We ran HSE06-D3(BJ)//r2SCAN+rVV10 on the reaction O-GaMe2* + H2O → O-GaMe(OH)* + CH4 (co-reactant's ligand exchange; following O-H* + GaMe3 → O-GaMe2* + CH4; the grafted Ga is bonded to two O of the surface) on amorphous InGaZnO4 with 6.9 OH per nm² (1.16 nm² cell) (remark: not checked against measurements; one patch of a glass that a learned potential made; other bonds change too) and found that its reaction energy (from the separated reactants to the separated products) is -0.72 eV, its reaction energy (from the separated reactants to the adsorbed products, before desorption) is -0.97 eV and its desorption energy of the gaseous product is 0.24 eV.
We ran transition-state theory on PBE0-D3(BJ) on r2SCAN+rVV10 geometries on one He atom in amorphous SiO2 (low density) (remark: not checked against measurements; the glass is a bond-switching model; may be far too high, as there is hardly a barrier; uncertain by an order of magnitude or more; a real film may be far more permeable; in some cells what the saddle joins is unconfirmed, or the top is approximate, as no saddle converged) and found that its log10 of the permeability in mol/(m s Pa) (dilute gas, 25 °C, median over 5 cells) is -12.2, its log10 of the permeability in mol/(m s Pa) (dilute gas, 200 °C, median over 5 cells) is -12.3, its log10 of the permeability in mol/(m s Pa) (dilute gas, 400 °C, median over 5 cells) is -12.3 and its log10 of the permeability in mol/(m s Pa) (dilute gas, 900 °C, median over 5 cells) is -12.2.
When Ru(C2H5)Cp adsorbed on Ru(10-11) is calculated with rev-vdW-DF2 (remark: this method missed its lab check), the formation energy (against Ru(s), CH4(g) and H2(g)) is 5.27 eV.
We ran rev-vdW-DF2 on the reaction Mo((CH3)3CN)2(N(CH3)2)2* → Mo((CH3)3CN)2(CH3NCH2)(N(CH3)2)* + H* on Mo(110) precovered with 24.0 B per nm² (1.75 nm² cell) (remark: this method puts whole depositions too far uphill; the search may have missed a lower arrangement of the layer) and found that its reaction energy (each species adsorbed separately) is -0.40 eV.
We ran r2SCAN+rVV10 on HfO2 in the polar orthorhombic Pca2_1 structure with La replacing 6.25% and Sc replacing 6.25% of the cations, charge-balanced by vacancies on 3.12% of the O sites (stress-free, single Hf28La2Sc2O62 special quasirandom structure, lowest-barrier path found without constraints for polarization reversal in 32 formula units) and found that its volume per cation site (at the transition state) is 33.50 Å³ and its calculated band gap (at the transition state) is 3.61 eV.
When tricarbonyl(cycloheptatriene)molybdenum adsorbed on a-Ta2O5 (4.7 OH/nm²) (slab cell with a surface area of 1.27 nm²) is calculated with transition-state theory on optB88-vdW//r2SCAN+rVV10 (remark: not checked against measurements; one patch of a glass that a learned potential made; the slab has a lower form), the Arrhenius activation energy of molecular desorption (250 °C) is 1.44 eV, the log10 of the rate constant of molecular desorption in s⁻¹ (150 °C) is 1.6, the log10 of the rate constant of molecular desorption in s⁻¹ (250 °C) is 4.9, the log10 of the rate constant of molecular desorption in s⁻¹ (350 °C) is 7.1 and the log10 of the rate constant of molecular desorption in s⁻¹ (450 °C) is 8.7.
We ran harmonic transition-state theory on RPBE//rev-vdW-DF2 on the surface reaction CH3OH* + Cl* ⟶ CH3O* + HCl* on the Ni(111) slab and found that its log10 of the forward rate constant in s⁻¹ (200 °C, per site at unit coverages) is 0.4, its log10 of the forward rate constant in s⁻¹ (300 °C, per site at unit coverages) is 2.7, its log10 of the forward rate constant in s⁻¹ (400 °C, per site at unit coverages) is 4.2 and its log10 of the backward rate constant in s⁻¹ (300 °C, per site at unit coverages) is 10.3.
When the gas-phase reaction [GaH2Et]2 → 2 GaH2Et is calculated with a collision-limit estimate on r2SCAN-D4//PBE0-D3(BJ) (remark: not checked against measurements), the log10 of an upper bound on the high-pressure rate constant in s⁻¹ (200 °C) is 6.8, the log10 of an upper bound on the high-pressure rate constant in s⁻¹ (300 °C) is 9.1 and the log10 of an upper bound on the high-pressure rate constant in s⁻¹ (400 °C) is 10.7.
We ran r2SCAN+rVV10 on SiH4 adsorbed on bare 4H-SiC(11-20) (coverage 0.93 per nm², reacted: split into SiH3 (on C) and H (on Si), 1 Si-H bond opened) (remark: this method missed its lab check; other products may be lower) and found that its reactive adsorption energy from the gas (negative if exothermic) is -2.98 eV.
We ran r2SCAN+rVV10 on wz-ZnO with a cation-site Cd concentration of 50% (zero pressure, one Zn24Cd24O48 SQS) (remark: this method missed its lab check; the gap is narrow, which makes responses unsure) and found that its optical permittivity perpendicular to c is 5.98 and its optical permittivity along c is 5.79.
We ran DFT-PBEsol on randomly distributed substitutional C on N sites in TaN (tantalum nitride) [P-6m2] (concentration 24% on the nitrogen sublattice, 11.8 per 100 sites overall) and found that its density is 15.0 g/cm³ and its volume change from the perfect crystal with as many sites (uncertain by 0.5 points or more) is 1.3 %.
We ran DD-PBE0 on HSE06 geometries on F_{O}–V_{Ge} in rutile germania (charge -2, spin 1/2, about Cs symmetry, nucleus: Ge with 6 O at 1.86 to 1.91 Å, 1.91 Å from the atom with the most spin) (remark: the isotropic part lacks core polarization) and found that its isotropic ⁷³Ge hyperfine coupling a is 11.0 MHz and its axial ⁷³Ge hyperfine coupling b (A∥ = a + 2b) is 0.27 MHz.